An O atom (bonded to 4 In; 3.39 Å from the defect) at an O vacancy with one H 2.6 Å away (charge -1; as H on metal; the missing O was bonded to 4 In; the metals nearest to the vacant site are In at 1.8 Å, In at 2.1 Å, In at 2.3 Å, In at 3.0 Å and In at 3.9 Å) in In2O3 in the amorphous state was studied in HSE06 on r²SCAN geometries (remark: such values missed their lab check; a learned potential made the glass; it may ionize in a larger cell; metals trap two of the electrons, and in HSE06 such forms are almost never as stable as charge +1), where its nuclear quadrupole coupling constant C_Q of ¹⁷O equals 2.78 MHz.
the gas-phase ligand exchange via proton transfer Co(CH2CHCH2)(CO)3 + CH3CH(CH3)OH → Co(CH3CH(CH3)O)(CO)3 + CH3CHCH2 was studied in PBE0-D3(BJ)//ωB97X-D3(BJ) (remark: the same calculation in ωB97M-V missed its lab check on activation energies), where its ΔH‡ (298 K, triplet path, vs. separated reactants) equals 98.7 kJ/mol.